DFT results

r²SCAN run on ScNiAlN (100) surface (P4/nmm), 5.0 Å thick finished: electronic density of states near the Fermi level (within about 0.2 eV) = 0.790 states/eV per atom
OFR2 run on La3AlO (Pm-3m), neutral H interstitial defect (H_i), 40-atom simulation cell finished: electronic density of states near the Fermi level (within about 0.4 eV) = 0.689 states/eV per atom